[ωB97X-D3(BJ)] gas-phase oxidative addition Rh(C2H4)Cp + SiH2Cl2 → RhH(SiHCl2)(C2H4)Cp: Hirshfeld charge on the Rh in the product = 0.29 e
[a mean-field microkinetic model on optB88-vdW//rev-vdW-DF2 (worse than guessing on published processes)] PtSi thermal ALD (PtCl2(CO)2 → SiHCl3 → H2 pulse sequence) on PtSi(011) (Si-terminated, b < a < c), doses: 10 Pa for 2 s then 100 Pa for 10 s then 100 Pa for 10 s, with 5 s purges (remark: this model missed its lab check; growth from the precursor alone may be false; the model has no sink for the precursor's carbon, so any that stays limits growth; some by-products' volatility is assumed; saturation is unsure, as dense layers rebuild the surface; no growth of PtSi, with solid C favoured; that may be false, as this functional puts deposition too far uphill; not yet steady): net Pt growth per cycle (100 °C) = 0.00 atoms/nm², net Si growth per cycle (100 °C) = 0.00 atoms/nm²
[r2SCAN+rVV10] short-circuited Pt/PbTiO3/Pt heterostructure (tetragonal P4mm film, all layers (001)-oriented), 17 cation planes thick, ending in PbO, fcc Pt strained to fit the film, single domain, with Ba in place of all the outermost cations at its top interface, polarized toward the top interface (remark: not checked against measurements; carriers spilled into the film in r2SCAN+rVV10, so barriers and fields reflect a pinned band edge, not the interface): shift of the top interface's electron barrier from the stoichiometric interface's = -0.98 eV
[binary-encounter-Bethe (BEB) theory on Hartree-Fock orbitals with an ωB97M-V threshold] gaseous Sn(SMe)4, name: tetrakis(methanethiolato)tin (remark: not checked against measurements): peak total electron-impact ionization cross section = 30.6 Å², electron energy at the peak of the ionization cross section = 64 eV
[TASK on r2SCAN geometries] Si3Ge (P-4m2) with a substitutional Sb concentration of 3.8×10²⁰/cm³ (3.12% of Ge lattice sites), chemically ordered alloy, periodic neutral impurities, r2SCAN lattice of the undoped host, spin-orbit coupling neglected (remark: not checked against measurements; the sampled k-points may miss some valleys): Fermi level above the conduction band edge = 0.359 eV
[r2SCAN+rVV10] pristine Ir(111), surface Ir atom (bonded to 9 Ir, and to Si of the adsorbate; 0.1 Å above the adsorbate-free surface's top heavy atom) beside reacted SiMeCl3 (split into CH3Cl2Si (on Ir) and Cl (on Ir)), at a coverage of 0.98/nm² (remark: other products may be lower): shortest bond length Ir-Ir = 2.69 Å, longest bond length Ir-Ir = 2.76 Å, bond length Ir-Si (to the adsorbate) = 2.29 Å
[r2SCAN-D4//ωB97X-D3(BJ)] F⁺ fragment ion production via e⁻ + C2F3I → CF2CI + F⁺ + 2e⁻ in the gas phase, parent molecule: trifluoroiodoethylene: thermochemical threshold energy at 0 K = 22.28 eV
[DFT-HSE06] m-HfO2, Ru at an interstitial site (Ru_i), M_tot = 1 μ_B at q = +3, M_tot = 2 μ_B at q = +2 (remark: a lower electronic state was found; the spin is unsure; such barriers missed their lab check, and real ones can be far lower): Marcus capture barrier (electron capture at charge +3) = 0.59 eV